Calculated properties

Q: What does r²SCAN with semicore states give for an O atom (bonded to 3 Ga at 1.83 to 1.99 Å) in amorphous indium gallium oxide with an atomic In:Ga ratio of 1:5 (defect-free, quenched sample 7) (remark: such values missed their lab check; a learned potential made the glass; the sign means little, as η is near 1)?
A: The quadrupole coupling C_Q of ¹⁷O is -4.91 MHz.

Q: What does r²SCAN+rVV10//rev-vdW-DF2 give for the reaction Si3H8* → SiH3SiH2SiH2* + H* on Ru/Si-terminated CsCl-type RuSi(110) precovered with 7.2 Cl per nm² (0.97 nm² cell) (remark: not checked against measurements; the surface itself rearranges; the layer rearranges into a higher form than its reference, and a lower one may exist; it may split as it lands)?
A: The reaction energy (each species adsorbed separately) is 0.93 eV.

Task: estimate the r²SCAN ΔSCF result for a random atom in a-In–Ga–Zn–O with cation ratio In:Ga:Zn = 5:1:6 (defect-free) (remark: not checked against measurements; a learned potential made the glass).
Answer: core-level Zn 2p binding-energy shift (relative to its element's mean in the defect-free film, mean over 14 sites) -0.03 eV, core-level Zn 2p binding-energy shift (relative to its element's mean in the defect-free film, lowest of 14 sites) -0.39 eV, core-level Zn 2p binding-energy shift (relative to its element's mean in the defect-free film, highest of 14 sites) 0.57 eV, scatter (1σ) of the core-level Zn 2p binding-energy shift (over 14 sites) 0.26 eV, core-level Zn 2p binding-energy shift (relative to its element's mean in the defect-free film, mean over the 10 sites where it's bonded to 4 O) 0.01 eV and core-level Zn 2p binding-energy shift (relative to its element's mean in the defect-free film, mean over the 4 sites where it's bonded to 5 O) -0.13 eV

Q: What does PBE0-D3(BJ)/SMD//B3LYP-D4 give for the aqueous wet-etch step in which water, with help from H$_{3}$PO$_{4}$, breaks the Si-O bond of the low-k OSG model Si(CH$_{3}$)$_{3}$-OH (3 further explicit waters, etchant at 1 mol/L, associative path) (remark: this method missed its lab check; the change with temperature is unreliable)?
A: The log10 of the Eyring rate per bond in s⁻¹ (80 °C, 1 mol/L of etchant) is -0.5 and the log10 of the Eyring rate per bond in s⁻¹ (160 °C, 1 mol/L of etchant) is 0.3.

Q: What does rev-vdW-DF2 give for the reaction Al(CH3CH(CH2)CH3)3* → Al(CH3CH(CH2)CH3)2* + CH3CH(CH2)CH3* on Al/Ni-terminated NiAl(110) precovered with 1.2 iPr-amd per nm² (1.64 nm² cell, iPr-amd: N,N'-diisopropylacetamidinate) (remark: this method missed its lab check on clean surfaces' barriers; it may split as it lands; getting through the layer probably has a higher barrier)?
A: The activation barrier from the adsorbed reactant is 0.31 eV.

Task: estimate the r2SCAN result for cubic CuBe(110) surface in Pm-3m (17.0 Å slab, relaxed in the 1×1 cell, cut between atomic planes 1.89 Å apart, with Cu and Be outermost on both sides, for the Be atom 0.01 Å below the outermost atom).
Answer: outward displacement from the bulk site -0.05 Å, lateral displacement from the bulk site 0.00 Å, Bader charge 1.32 e and shortest Be-Cu distance 2.3 Å

Q: What does detailed balance with unit sticking on rev-vdW-DF2 give for Ir(CH2CHCHCH2)Cp adsorbed on Ir(100) (remark: this method missed its lab check on binding energies)?
A: The log10 of the desorption rate constant in s⁻¹ (200 °C) is 1.4, the log10 of the desorption rate constant in s⁻¹ (300 °C) is 4.1 and the log10 of the desorption rate constant in s⁻¹ (400 °C) is 6.0.

Q: What does DD-PBE0 on HSE06 geometries give for the complex formed by a substitutional aluminum impurity at the hafnium site and a substitutional yttrium impurity at the hafnium site in hafnium zirconate in Pc (polar orthorhombic phase, Hf and Zr in alternate (001) planes, charge -1, spin 1/2, about C1 symmetry, nucleus: Zr with 7 O at 2.02 to 2.33 Å, 2.33 Å from the atom with the most spin) (remark: this charge is never the stable one; the isotropic part is numerically unsure by about 3 MHz; the isotropic part lacks core polarization)?
A: The isotropic ⁹¹Zr hyperfine coupling a is 4.65 MHz.

Task: estimate the optB88-vdW//rev-vdW-DF2 result for the reaction RhCp(CO)2* → RhCp(CO)* + CO* on Rh(211) precovered with 11.2 H per nm² (1.78 nm² cell) (remark: the same calculation in rev-vdW-DF2 missed its lab check on clean surfaces' barriers; an adsorbate's ring lies on the surface, and has nearly left its metal).
Answer: activation barrier from the adsorbed reactant 0.21 eV

Task: estimate the HSE06-D3//r²SCAN+rVV10 result for H$_{2}$O$_{2}$ on the unpassivated (111) face of bixbyite-phase Y$_{2}$O$_{3}$ (coverage 0.52 per nm², reacted: split into O2H (on Y) and H (on O), 1 O-H bond opened) (remark: other products may be lower).
Answer: reactive adsorption energy from the gas (negative if exothermic) -2.78 eV

Task: estimate the r²SCAN with half a core hole result for the mean spectrum of 8 random O atoms in amorphous In-Ga-Zn oxide (In:Ga:Zn = 3:2:1) (defect-free, quenched sample 3, 1 eV broadening, energy scale calibrated to ZnO's measured peak) (remark: such values missed their lab check; a learned potential made the glass).
Answer: onset of the O K-edge absorption (where the cross-section reaches 0.25 Mb) 531.99 eV, centroid of the O K-edge absorption (over 528 to 548 eV) 538.87 eV, peak energy of the O K-edge absorption (1st of 2 peaks) 534.2 eV and peak energy of the O K-edge absorption (2nd of 2 peaks) 538.8 eV

Task: estimate the BEEF-vdW on rev-vdW-DF2 geometries result for an ordered monolayer of the alcohol C8H18O (R-OH → RO* + H*, R = octyl, H* on a surface anion) on bare RuO2(110) (2.55 molecules per nm², 1 per cell) (remark: not checked against measurements; r2SCAN+rVV10's magnetism here may be an artefact).
Answer: work function of the uncoated surface 5.78 eV

Q: What does PBEsol on HSE06 geometries give for a substitutional cadmium impurity at the gallium site in wurtzite gallium mononitride in P6$_{3}$mc (charge 0, spin 1/2, about Cs symmetry, nucleus: Ga with 4 N at 1.94 to 1.95 Å, 1.95 Å from the atom with the most spin) (remark: the isotropic part lacks core polarization)?
A: The isotropic ⁶⁹Ga hyperfine coupling a is -42.4 MHz and the axial ⁶⁹Ga hyperfine coupling b (A∥ = a + 2b) is 1.68 MHz.

Q: What does LAK on r²SCAN geometries give for an O atom (bonded to 4 In; 3.44 Å from the defect) at an O vacancy holding two H (charge +2; as one H on metal and a hydroxyl; the missing O was bonded to 1 In and 2 Ga; nearest metals Ga at 1.9 Å, Ga at 2.2 Å, In at 2.8 Å, In at 3.4 Å and In at 3.5 Å) in a-In–Ga–Zn–O with cation ratio In:Ga:Zn = 3:1:1 (remark: such values missed their lab check; a learned potential made the glass)?
A: The quadrupole coupling C_Q of ¹⁷O is 1.38 MHz.

Q: What does ωB97M-V//ωB97X-D3(BJ) give for the reactant complex of the gas-phase protolysis Ni(dmap)2 + CH3OH → Ni(CH3O)(dmap) + Hdmap (singlet; Hdmap: 1-dimethylamino-2-propanol, dmap: 1-dimethylamino-2-propoxide) (remark: not checked against measurements)?
A: The enthalpy at 298 K relative to the separated reactants is -45.8 kJ/mol.

Q: What does rev-vdW-DF2 give for the reaction NH3* → NH2* + H* on Al/Co-terminated CoAl(110) precovered with 6.6 AlCl per nm² (0.91 nm² cell) (remark: this method missed its lab check on clean surfaces' barriers)?
A: The activation barrier from the adsorbed reactant is 1.04 eV, the reverse activation barrier from the separately adsorbed products is 1.22 eV and the energy of the transition state less that on the clean surface, both relative to the gas is 0.22 eV.

Task: estimate the harmonic transition-state theory on optB88-vdW//rev-vdW-DF2 result for ZrBr$_{4}$* + AlI$_{2}$* → AlBrI$_{2}$* + ZrBr$_{3}$* on the Al-terminated (110) surface of D0₂₃ ZrAl$_{3}$ (remark: the same calculation in rev-vdW-DF2 missed its lab check on barriers; further bonds break past the saddle).
Answer: log10 of the forward rate constant in s⁻¹ (200 °C, per site at unit coverages) 5.6, log10 of the forward rate constant in s⁻¹ (300 °C, per site at unit coverages) 6.8, log10 of the forward rate constant in s⁻¹ (400 °C, per site at unit coverages) 7.7 and log10 of the backward rate constant in s⁻¹ (300 °C, per site at unit coverages) 10.3

Q: What does r²SCAN+rVV10 give for the band of the antisymmetric C-H stretch of CH3 bonded to N (mixed with the symmetric C-H stretch of CH3 bonded to C; the lower in wavenumber of 2 such; one mode per cell) at the reacting site after the step O-H* + (O)2Hf(NEtMe)2* → (O)3Hf(NEtMe)* + HNEtMe (earlier: Hf(NEtMe)4 binds at O-H and loses NEtMe as HNEtMe, then the grafted group loses NEtMe as HNEtMe to another O-H) on a-SiO$_{2}$ surface at a coverage of 4.1 OH/nm² (1.5 nm² cell) (remark: one small patch, and a learned potential made the glass; the product may have lower forms)?
A: The mean length of the stretching bonds is 1.097 Å, the Cartesian force constant between the bond's two atoms (along the bond) is 28.4 eV/Å² and the share of the named motion in the band is 74 %.

Task: estimate the PBEsol on r²SCAN geometries result for vacancy-mediated migration of bismuth in cubic titanium(IV) carbide in Fm-3m (on C's site, paired with a vacancy of C) (remark: not checked against measurements; activation energies built on it missed their lab check).
Answer: migration barrier (in all three dimensions) 3.15 eV and top of the highest hop in which the guest moves (above the lowest guest-vacancy pair) 1.81 eV

Q: What does PBE0-D3(BJ) on r²SCAN+rVV10 geometries give for one Kr atom in amorphous-phase GeS$_{2}$ (at one cell's lowest site, centred 3.35 Å from the nearest atom of the undisturbed glass, closest contact Kr to S 3.43 Å) (remark: not checked against measurements; a learned potential made the glass)?
A: The solution energy (from the free gas, negative if bound) is -0.24 eV.

Task: estimate the r2SCAN result for Cd migration by the vacancy mechanism in TaN in P-6m2 (on N's site, paired with a vacancy of N) (remark: not checked against measurements; a structure wasn't relaxed in its final electronic state; activation energies built on it missed their lab check).
Answer: migration barrier (within the (001) plane) 3.88 eV, upper bound on the migration barrier (in all three dimensions) 4.47 eV and top of the highest hop in which the guest moves (above the lowest guest-vacancy pair) 1.50 eV

Q: What does r2SCAN give for Sb on Si's site in Si2N2O in Cmc21 (net spin 1 μB at charge -2 and 0 μB at charge -3, in a metastable form at charge -3) (remark: one charge is never the lowest (negative U); the same atoms are lower as another defect; such values missed their lab check)?
A: The emission width at 0 K (hole capture at charge -3) is 0.56 eV.

Q: What does r²SCAN+rVV10//rev-vdW-DF2 give for SiH3N(CH3)2 adsorbed on Si-terminated tetragonal MoSi2(112) precovered with 8.1 Cl per nm² (1.24 nm² cell) (remark: the same calculation in rev-vdW-DF2 missed its lab check on clean surfaces; the surface itself rearranges; the layer has a lower arrangement that the search missed; may include a further rebuilding of the surface; it binds differently on the clean surface)?
A: The change in adsorption energy from the clean surface (positive if weaker) is 0.85 eV.

Q: What does r²SCAN+rVV10 give for the band of the wag of NH2 bonded to Si (4 modes per cell) on dimerized Si(100)-(2×1) slab with one Si–NH$_{2}$ and one Si–H bond per dimer (all Si–NH$_{2}$ on the same side of the row) (1.2 nm² cell) (remark: not checked against measurements)?
A: The infrared intensity (per cell, field normal to the surface) is 200 km/mol.

Task: estimate the HSE06 result for Mg on Hf's site next to N on O's site in monoclinic HfO2 in P21/c (charge 0, spin 1/2, on the O site with 3 Hf at a mean 2.08 Å, about C1 symmetry, nucleus: Hf with 7 O at 2.05 to 2.25 Å, 3.02 Å from the atom with the most spin).
Answer: net spin on the atom (in its Voronoi cell) 0.007 electrons, net s spin on the atom (in its PAW sphere) 0.001 electrons, net p spin on the atom (in its PAW sphere) 0.001 electrons and net d spin on the atom (in its PAW sphere) 0.006 electrons

Q: What does HSE06 on r²SCAN geometries give for a Zn atom (bonded to 4 O; 2.73 Å from the defect) at an O vacancy (charge +2; the missing O was bonded to 1 In, 2 Ga and 1 Zn; nearest metals In at 2.4 Å, Ga at 2.5 Å, Zn at 2.7 Å, Ga at 2.8 Å and Zn at 3.2 Å) in a-In–Ga–Zn–O with cation ratio In:Ga:Zn = 1:4:1 (remark: such values missed their lab check; a learned potential made the glass; includes a lasting rearrangement of the glass)?
A: The quadrupole coupling C_Q of ⁶⁷Zn is 39.7 MHz.

Task: estimate the ωB97X-D3(BJ) result for gaseous Co(SiHCl2)(tmeda)Cl (tmeda: tetramethylethylenediamine).
Answer: dipole moment 8.92 D

Q: What does HSE06 give for a gallium vacancy near the interface of Al$_{2}$O$_{3}$ with the (110) surface of In$_{0.5}$Ga$_{0.5}$As (5.0 Å into the In0.5Ga0.5As from interface 1, the upper (110) face of In0.5Ga0.5As against Al2O3, at a site bonded to 4 As) (remark: one site in one model; one charge is only metastable; the defect moves or rebonds away from this site; not converged with the cell's size; this method missed its lab check; includes rebonding)?
A: The vertical level above valence band of In0.5Ga0.5As (charge 0 to -1) is 1.11 eV, the relaxation energy after the vertical transition (charge 0 to -1) is 0.46 eV, the vertical level above valence band of In0.5Ga0.5As (charge -1 to 0) is -0.18 eV, the relaxation energy after the vertical transition (charge -1 to 0) is 0.83 eV and the mass-weighted displacement ΔQ between the charge states (0/-1) is 33.3 amu^½ Å.

Task: estimate the harmonic transition-state theory on optB88-vdW//rev-vdW-DF2 result for the reaction of adsorbed Al(N(CH$_{3}$)$_{2}$)2 with adsorbed CuCl to Al(N(CH$_{3}$)$_{2}$)2Cl* + Cu* on η2 phase CuAl(001), Al/Cu-terminated, axes b < c < a (remark: the same calculation in rev-vdW-DF2 missed its lab check on barriers).
Answer: log10 of the forward rate constant in s⁻¹ (200 °C, per site at unit coverages) 1.7, log10 of the forward rate constant in s⁻¹ (300 °C, per site at unit coverages) 3.6, log10 of the forward rate constant in s⁻¹ (400 °C, per site at unit coverages) 5.0 and log10 of the backward rate constant in s⁻¹ (300 °C, per site at unit coverages) 3.3

Task: estimate the HSE06 result for a substitutional palladium impurity at the aluminum site in 2H-aluminium nitride (net spin 2 μB at charge +1 and 3 μB at charge 0).
Answer: mass-weighted displacement ΔQ between the charge states (+1/0) 1.87 amu^½ Å and largest displacement of an atom between the charge states (+1/0) 0.22 Å

Task: estimate the PBEsol on HSE06 geometries result for the complex formed by a substitutional copper impurity at the zinc site and a substitutional magnesium impurity at the zinc site in zincite (zinc monoxide) (charge 0, spin 1/2, about C1 symmetry, nucleus: Mg with 4 O at 1.95 to 1.97 Å, part of the defect, 3.24 Å from the atom with the most spin) (remark: the isotropic part lacks core polarization).
Answer: isotropic ²⁵Mg hyperfine coupling a 0.31 MHz and axial ²⁵Mg hyperfine coupling b (A∥ = a + 2b) -0.11 MHz

Task: estimate the transition-state theory on RPBE with r²SCAN+rVV10's prefactor result for a Nb adatom on Re(0001) (remark: the same calculation in r2SCAN+rVV10 missed its lab check on barriers).
Answer: rate per path of hopping in the easiest direction (25 °C) 7.8e+08 s⁻¹, rate per path of hopping in the easiest direction (100 °C) 3.9e+09 s⁻¹, rate per path of hopping in the easiest direction (250 °C) 2.4e+10 s⁻¹ and rate per path of hopping in the easiest direction (400 °C) 6.7e+10 s⁻¹